{"compound": "GaAu2Mg3Ca2", "space_group": "Cm, monoclinic", "method": "DFT (r2SCAN)", "mean Bader charge on calcium atoms [e]": 1.35, "mean Bader charge on magnesium atoms [e]": 1.12, "mean Bader charge on gold atoms [e]": -2.71, "mean Bader charge on gallium atoms [e]": -0.65}
{"compound": "AlZnAu6Sr2", "space_group": "C2/m, monoclinic", "method": "DFT (r2SCAN)", "mean Bader charge on strontium atoms [e]": 1.50, "mean Bader charge on gold atoms [e]": -0.88, "mean Bader charge on zinc atoms [e]": 0.42, "mean Bader charge on aluminum atoms [e]": 1.89}
{"compound": "GaPdRuZr", "space_group": "I-4m2, tetragonal", "method": "DFT (r2SCAN)", "mean Bader charge on zirconium atoms [e]": 1.65, "mean Bader charge on ruthenium atoms [e]": -0.94, "mean Bader charge on palladium atoms [e]": -0.87, "mean Bader charge on gallium atoms [e]": 0.16}
{"compound": "B1 indium nitride", "method": "DFT (r2SCAN)", "mean Bader charge on indium atoms [e]": 1.66, "mean Bader charge on nitrogen atoms [e]": -1.66}
{"compound": "Fe2Rh3Si", "space_group": "Cmmm", "method": "DFT (r2SCAN)", "mean Bader charge on iron atoms [e]": 0.68, "mean Bader charge on rhodium atoms [e]": -0.73, "mean Bader charge on silicon atoms [e]": 0.84}
{"compound": "NaV(HPO4)2", "space_group": "C2/c", "method": "r2SCAN+U", "mean Bader charge on sodium atoms [e]": 0.92, "mean Bader charge on vanadium atoms [e]": 2.06, "mean Bader charge on hydrogen atoms [e]": 0.66, "mean Bader charge on phosphorus atoms [e]": 3.88, "mean Bader charge on oxygen atoms [e]": -1.51}
{"compound": "Cu4LaSi2", "space_group": "Cmmm, orthorhombic", "method": "DFT (r2SCAN)", "mean Bader charge on lanthanum atoms [e]": 1.50, "mean Bader charge on copper atoms [e]": -0.18, "mean Bader charge on silicon atoms [e]": -0.38}
{"compound": "VBaTlO4", "space_group": "Pnma, orthorhombic", "method": "DFT (r2SCAN)", "mean Bader charge on thallium atoms [e]": 0.76, "mean Bader charge on barium atoms [e]": 1.65, "mean Bader charge on vanadium atoms [e]": 2.21, "mean Bader charge on oxygen atoms [e]": -1.15}
{"compound": "VCu2KS4", "space_group": "Ama2, orthorhombic", "method": "DFT (r2SCAN)", "mean Bader charge on potassium atoms [e]": 0.87, "mean Bader charge on copper atoms [e]": 0.52, "mean Bader charge on vanadium atoms [e]": 1.52, "mean Bader charge on sulfur atoms [e]": -0.86}
{"compound": "Tm3Pt", "space_group": "Pnma", "method": "DFT (r2SCAN)", "mean Bader charge on thulium atoms [e]": 0.95, "mean Bader charge on platinum atoms [e]": -2.86}
{"compound": "Co17Y2C", "space_group": "C2/m, monoclinic", "method": "DFT (r2SCAN)", "mean Bader charge on yttrium atoms [e]": 1.73, "mean Bader charge on cobalt atoms [e]": -0.13, "mean Bader charge on carbon atoms [e]": -1.28}
{"compound": "CNTSe", "space_group": "C2, monoclinic", "method": "DFT (r2SCAN)", "mean Bader charge on copper atoms [e]": 0.43, "mean Bader charge on nickel atoms [e]": 0.58, "mean Bader charge on tin atoms [e]": 1.18, "mean Bader charge on selenium atoms [e]": -0.66}
{"compound": "GaCu3Ca3", "space_group": "C2/m, monoclinic", "method": "DFT (r2SCAN)", "mean Bader charge on calcium atoms [e]": 1.31, "mean Bader charge on copper atoms [e]": -1.12, "mean Bader charge on gallium atoms [e]": -0.58}
{"compound": "Rh2Ni", "space_group": "P4/nmm, tetragonal", "method": "DFT (r2SCAN)", "mean Bader charge on nickel atoms [e]": 0.10, "mean Bader charge on rhodium atoms [e]": -0.05}
{"compound": "IrY2CaO6", "space_group": "P2_1/c, monoclinic", "method": "DFT (r2SCAN)", "mean Bader charge on calcium atoms [e]": 1.53, "mean Bader charge on yttrium atoms [e]": 2.23, "mean Bader charge on iridium atoms [e]": 1.73, "mean Bader charge on oxygen atoms [e]": -1.29}
{"compound": "SnZrO4", "space_group": "I4_1/a, tetragonal", "method": "DFT (r2SCAN)", "mean Bader charge on zirconium atoms [e]": 2.73, "mean Bader charge on tin atoms [e]": 2.55, "mean Bader charge on oxygen atoms [e]": -1.32}
{"compound": "Sr2AgAu", "space_group": "Amm2", "method": "DFT (r2SCAN)", "mean Bader charge on strontium atoms [e]": 1.32, "mean Bader charge on silver atoms [e]": -1.14, "mean Bader charge on gold atoms [e]": -1.50}
{"compound": "Rh2NiSe4", "space_group": "C2/m, monoclinic", "method": "DFT (r2SCAN)", "mean Bader charge on nickel atoms [e]": 0.63, "mean Bader charge on rhodium atoms [e]": 0.32, "mean Bader charge on selenium atoms [e]": -0.32}
{"compound": "Tb6Br7", "space_group": "C2/m", "method": "r2SCAN+rVV10", "mean Bader charge on terbium atoms [e]": 0.89, "mean Bader charge on bromine atoms [e]": -0.76}
{"compound": "RhLa2NaO6", "space_group": "P2_1/c, monoclinic", "method": "DFT (r2SCAN)", "mean Bader charge on sodium atoms [e]": 0.86, "mean Bader charge on lanthanum atoms [e]": 2.17, "mean Bader charge on rhodium atoms [e]": 1.79, "mean Bader charge on oxygen atoms [e]": -1.16}
{"compound": "Al2Pd8Zr", "space_group": "C2/m, monoclinic", "method": "DFT (r2SCAN)", "mean Bader charge on zirconium atoms [e]": 1.81, "mean Bader charge on palladium atoms [e]": -0.70, "mean Bader charge on aluminum atoms [e]": 1.89}
{"compound": "InIrY4Ge4", "space_group": "C2/m, monoclinic", "method": "DFT (r2SCAN)", "mean Bader charge on yttrium atoms [e]": 1.60, "mean Bader charge on iridium atoms [e]": -1.38, "mean Bader charge on indium atoms [e]": -0.45, "mean Bader charge on germanium atoms [e]": -1.14}
{"compound": "Ga3Zn6Ag2", "space_group": "P-1, triclinic", "method": "DFT (r2SCAN)", "mean Bader charge on silver atoms [e]": -0.30, "mean Bader charge on zinc atoms [e]": 0.11, "mean Bader charge on gallium atoms [e]": -0.01}
{"compound": "La3Ni4Zn7", "space_group": "C2/m", "method": "DFT (r2SCAN)", "mean Bader charge on lanthanum atoms [e]": 1.36, "mean Bader charge on nickel atoms [e]": -0.68, "mean Bader charge on zinc atoms [e]": -0.20}